First-principles data

Sc2O3 (R3m) by DFT-PBE => calculated band gap 2.95 eV [lab value: Sc2O3 (cubic, Ia-3): band gap = 6.0 eV]
SnGe5N8 (F-43m), +0.8% uniaxial deformation along [001] by GLLB-SC (remark: doubtful) => hole mass (harmonic mean over directions) 0.959 m_e